Q: What does r2SCAN+rVV10 give for a surface O atom (bonded to H and Al, and to Mg of the adsorbate; 0.2 Å below the adsorbate-free surface's top heavy atom) beside adsorbed MgCp2 (with a ligand detached from its metal) on a-Al2O3 with OH coverage of 7.2 nm⁻² (adsorbate coverage of 0.90 per nm²) (remark: one small patch, and a learned potential made the glass; the surface is metastable, as it has a lower form; partly dissociated, with a bond stretched by over 18%; a bond of the surface opens)?
A: The length of the O–H bond is 0.96 Å, the length of the O–Al bond is 1.74 Å and the O–Mg(ads) bond length is 2.03 Å.